DFT results

1. rhombohedral Hf-V-Mn compound Hf2V3Mn in No. 166: HISS average DOS within approximately ±0.2 eV of the Fermi level 0.722 states/eV per atom
2. orthorhombic PbHg4Se4Te in No. 44: GGA-PBEsol volume 31.8 Å³/atom
3. rhombohedral InNH2 in No. 160: rev-vdW-DF2 density ρ 4.074 g/cm³, ⟨dNN⟩ 1.393 Å, a 3.556 Å, lattice parameter c 14.61 Å, mean radius of the first coordination shell around the indium site 1.757 Å
4. MgMoTeO6 in P312: HSEsol frequency of the lowest Γ-point optical mode (negative values denote imaginary frequencies) -232.1 1/cm
5. tetragonal Ge2Si in No. 140: HSE06 average DOS within approximately ±0.2 eV of the Fermi level 0.365 states/eV per atom
6. In2Si2S3O3 in P1: optB88-vdW (remark: doubtful: it includes the strain energy of another functional's geometry) E_form -1.35 eV/atom
7. rhombohedral Ba2PtSi (barium platinum silicide) in No. 160: OFR2 volume 35.9 Å³/atom
8. orthorhombic V-Rh compound VRh in No. 51: HSE03 computed band gap 0.00 eV
9. tetragonal AgTlTe (silver thallium telluride) in No. 129: M06-SX computed band gap 0.93 eV
10. trigonal Mg2CaPAs in No. 156: GGA-PBEsol static refractive index n(0) averaged over directions 2.940
11. orthorhombic Zn3Pd2NiRh3Al3 in No. 44: HSE06 computed band gap 0.00 eV
12. monoclinic Y6N3S2O in No. 12: r²SCAN E_form -2.23 eV/atom
13. rhombohedral Sc2SiGeSe6 in No. 146: rVV10 compression modulus 33 GPa
14. tetragonal Na2HgTe2 (sodium mercury telluride) in No. 139: HSE06 (remark: doubtful) directionally averaged hole effective mass (harmonic mean) 0.750 mₑ
15. Be2Mg2SeTe3 in P-4m2: r²SCAN effective mass of electrons 0.35 mₑ
16. Sn2Ge3Si3 in Pm: LDA volume 24.1 Å³/atom